When trigonal AgCl$_3$Mg (P-31m) (-1.2% biaxial strain parallel to (11-20)) is calculated with HSEsol, the theoretical band gap is 4.47 eV.
We ran r²SCAN on monoclinic Bi$_8$Pd$_3$Rh (C2/m) and found that its V/N is 25.1 Å³ per atom.
When Zn5S4Se (Cm) is calculated with r²SCAN, the average distance from the Zn site to its 4 nearest neighbors is 2.358 Å.
When tetragonal CdMgSc$_8$Zr$_2$ (I4/mmm) is calculated with LDA, the mean density of states in a window of roughly ±0.4 eV centred on E$_F$ is 1.487 states/eV per atom.
We ran r²SCAN on cubic AlCaMgZn (F-43m) and found that its heat of formation is -0.15 eV atom⁻¹.
When MgNi4Sb (F-43m) is calculated with PBEsol, the V/N is 13.1 Å³ per atom.
When trigonal Au$_9$Nb$_2$V (P-3m1) is calculated with TM (remark: doubtful: a missing or small moment may come from starting with too little spin, or none), the mean density of states in a window of roughly ±0.4 eV centred on E$_F$ is 1.457 states/eV per atom, the spin polarization around the Fermi energy is 9.79 % and the maximum local spin moment is 2.559 Bohr magnetons.
We ran HSE06+BSE on orthorhombic HfO$_4$Sn (Cmmm) (-1.5% biaxial strain parallel to (001)) and found that its BSE refractive index at 589 nm is 2.069.
We ran LDA on tetragonal MgSiZr$_2$ (P4/mmm) and found that its V/N is 18.2 Å³ per atom.
When orthorhombic HLiPr$_2$S$_3$ (Immm) is calculated with MACE-MPA-0 (machine-learned potential), the heat of formation is -1.60 eV atom⁻¹.
When Y2ScInN4 (I4/mmm) (at 6 GPa) is calculated with r²SCAN, the (V − V$_0$)/V$_0$ is -3.124 %.
When monoclinic Se$_6$Sn$_2$Ti (C2/m) is calculated with LDA, the mean density of states in a window of roughly ±0.2 eV centred on E$_F$ is 0.302 states/eV per atom.